Calculations on an inhibitor layer of butanethiol (bound by BuSH + OH* → C4H9S* + H2O) on amorphous SiO$_{2}$ with 4.1 OH/nm² (1.45 nm² cell) with rev-vdW-DF2//r2SCAN+rVV10 (remark: r2SCAN+rVV10 missed its lab check on layers' densities and losses; one patch of a glass that a learned potential made; the full layer is unfavourable at 200 °C and 100 Pa; the slab has a lower form; this layer may not form) yield a reaction energy per additional molecule on increasing the coverage from 2.8 to 3.4 nm⁻² of 0.65 eV and a reaction energy per additional molecule on increasing the coverage from 3.4 to 4.1 nm⁻² of 1.01 eV. With PBE0-D3(BJ)//ωB97X-D3(BJ), we obtain for the gas-phase dissociative ionization e⁻ + SnMe(OH)2 → SnMe(OH) + OH⁺ + 2 e⁻ (remark: not checked against measurements) a thermodynamic threshold energy at 0 K of 15.36 eV. With RPBE//rev-vdW-DF2, we obtain for the reaction PtF5* → PtF4* + F* on Si-terminated PtSi(011) (axes b < a < c) (remark: the path may rise further; only an estimate, as no saddle converged; further bonds break past the saddle) a forward barrier E$_{a}$,fwd, referenced to the adsorbed reactant of 0.02 eV. With rev-vdW-DF2, we obtain for subsurface interstitial Si under the Ir(111) surface (1.7 Si atoms/nm², most stable site 2.15 to 4.3 Å deep) (remark: this method missed its lab check on pure metals; metastable, as a structure with a displaced host atom lies over 1 eV lower) an absorption energy (Si taken from solid Si, negative if exothermic) of 3.39 eV and an energy relative to adsorbed Si of 4.76 eV. With r2SCAN+rVV10, we obtain for an inhibitor layer of hexafluoroacetylacetone (enol) (bound by Hhfac → C5HO2F6* + ½ H2) on bare Mo(110) surface (1.54 nm² cell) (remark: this method missed its lab check on layers' densities and losses) a reaction energy per additional molecule on increasing the coverage from 0 to 0.7 nm⁻² of -4.28 eV, a reaction energy per additional molecule on increasing the coverage from 0.7 to 1.3 nm⁻² of -4.32 eV, a reaction energy per additional molecule on increasing the coverage from 1.3 to 2 nm⁻² of -3.97 eV, a reaction energy per additional molecule on increasing the coverage from 2 to 2.6 nm⁻² of -2.75 eV and a reaction energy per additional molecule on increasing the coverage from 2.6 to 3.3 nm⁻² of 1.22 eV. Calculations on the gas-phase dissociative electron attachment e⁻ + MoCl5(NHtBu) → MoCl4(NHtBu)⁻ + Cl with B2GP-PLYP-D3(BJ)//ωB97X-D3(BJ) (remark: not checked against measurements; the neutral has a lower form) yield a thermodynamic threshold energy at 0 K of -1.87 eV. Calculations on Ti-doped orthorhombic Pbcn Hf$_{0.5}$Zr$_{0.5}$O$_{2}$ with 6.25% of cation sites doped (clamped to the polar phase's (001) plane at 0% biaxial strain, in its own lowest orientation, one quasi-random Hf15Zr15Ti2O64 cell) with DFT (PBEsol) (remark: not checked against measurements) yield a pseudocubic lattice parameter, shortest axis of 5.014 Å, a b$_{pc}$ (a$_{pc}$ ≤ b$_{pc}$ ≤ c$_{pc}$) of 5.234 Å and a long-axis lattice parameter of the pseudocubic cell of 5.589 Å. Calculations on cyclo[C(CH$_{2}$)CHCHCHCH]* on Ni-terminated δ-Ni$_{2}$Si(100) (b < a < c setting) with optB88-vdW//rev-vdW-DF2 (remark: the same calculation in rev-vdW-DF2 missed its lab check on binding energies) yield a harmonic free energy of adsorption at 10 Pa and 200 °C of -1.23 eV, a harmonic free energy of adsorption at 10 Pa and 300 °C of -0.95 eV and a harmonic free energy of adsorption at 10 Pa and 400 °C of -0.67 eV. With DFT-LDA, we obtain for wurtzite-type Al$_{0.75}$Sc$_{0.25}$N with calcium substituted on 8.33% and titanium on 8.33% of the cation sites (stress-free, one quasi-random Al28Sc12Ti4Ca4N48 cell) (remark: the same calculation in r2SCAN+rVV10 missed its lab check) an electromechanical coupling coefficient k_t² of 23.4 %. Calculations on Cu at the Rh(111)/TiN(111) coincidence interface with Ti-terminated TiN (one solute atom per 1.00 nm², matched at 16:13 surface cells, rotated by 13.9°, TiN strained by -0.4% and -0.4%) with DFT (PBEsol) (remark: the same calculation in r2SCAN missed its lab check; an idealized interface, with no sites tried inside the TiN; the conductor would break within itself first) yield a Rice-Wang strengthening energy per solute atom (positive = strengthening, negative = embrittling), solute remaining on the Rh surface of -0.26 eV. Calculations on the reaction Cl(g) → Cl(surface) on initially bare cubic TaN(100), after adsorbing 2.6 Cl per nm² (0.77 nm² cell) with rev-vdW-DF2//r2SCAN+rVV10 (remark: not checked against measurements; the starting surface has a lower form) yield an avg. reaction energy, zero to current coverage of -4.18 eV. With ωB97M-V//ωB97X-D3(BJ), we obtain for gaseous MoCl4(OtBu)⁻ (anion of: (tert-butoxo)tetrachloromolybdenum) a GS spin multiplicity of 3. With hybrid DFT (HSE06), we obtain for Re$_\text{Hf}$ in m-hafnium(IV) oxide (in its lowest form at each charge) (remark: the supercell may bias an open shell's anisotropy; not checked against measurements) a (0/-1) charge transition level above the VBM at -1.5% hydrostatic volume change of 4.695 eV, a (0/-1) charge transition level above the VBM at +1.5% hydrostatic volume change of 4.618 eV, a (0/-1) charge transition level above the VBM at -2% biaxial strain in the (001) plane of 4.807 eV, a (0/-1) charge transition level above the VBM at +2% biaxial strain in the (001) plane of 4.523 eV, a CTL (0/-1) referenced to the valence band edge at -1% strain, uniaxial loading along [100] of 4.701 eV and a CTL (0/-1) referenced to the valence band edge at +1% strain, uniaxial loading along [100] of 4.594 eV. Calculations on Er-substituted wurtzite AlN (50% cation-site substitution) (stress-free, one quasi-random Al24Er24N48 cell, uniform polarization reversal through the layered hexagonal structure) with DFT (r2SCAN) (remark: the same calculation in r2SCAN+rVV10 missed its lab check; real films switch at far lower fields) yield an E$_{c}$,int from the path's maximum slope, forward direction of 14.7 MV/cm and an intrinsic coercive field from max. dE/dP along the path, backward switching of 15.1 MV/cm. With transition-state theory on rev-vdW-DF2//r2SCAN+rVV10, we obtain for the reaction Mo(NtBu)2(NMe2)2 → Mo(NtBu)2(NMe2)* + NMe2* (Mo(NtBu)2(NMe2)2 = bis(tert-butylimido)bis(dimethylamido)molybdenum) at a full inhibitor layer of ethanol (bound by EtOH → C2H5O* + ½ H2; 6.7 per nm²), less one molecule per cell, on bare W(110) (1.48 nm² cell, gas at 10 Pa) (remark: not checked against measurements; a product has no bond to the surface, and might desorb; its electronic state is in doubt; the product can fall back, so it assumes a further step that takes 1 s; the reference layer relaxed to a lower form; with estimated vibrations) a log10(r$_{net}$ / s⁻¹) per site at 150 °C, competing reactions neglected of -34.6, a log10(r$_{net}$ / s⁻¹) per site at 250 °C, competing reactions neglected of -29.3 and a log10(r$_{net}$ / s⁻¹) per site at 350 °C, competing reactions neglected of -26.6. With r2SCAN+rVV10, we obtain for Be-doped Pbcn Hf$_{0.5}$Zr$_{0.5}$O$_{2}$ (3.12 cat.% Be) with compensating O vacancies on 1.56% of O sites (stress-free, one quasi-random Zr16Hf15BeO63 cell) an average Bader charge of Be of 1.76 e, an average Bader charge of Hf of 2.73 e, an average Bader charge of Zr of 2.70 e and an average Bader charge of O of -1.36 e.